First-principles data

Within r²SCAN+rVV10 with HSE06 band edges, I4/mmm Sr4P2O(001) on P2/c ScTaO4(11-1) is found to have a VBO (Sr₄P₂O − ScTaO₄) of 3.80 eV and a CBO (Sr₄P₂O − ScTaO₄) of -0.09 eV.